RPBE predicts that Ti at the Σ9 (221)[1-10] symmetric tilt grain boundary in bcc Mo (one solute atom per 0.89 nm²) (remark: the same calculation in r2SCAN missed its lab check) has an E_seg at the most favorable segregation site, relative to a substitutional site in bulk Mo (negative if bound) of -0.27 eV.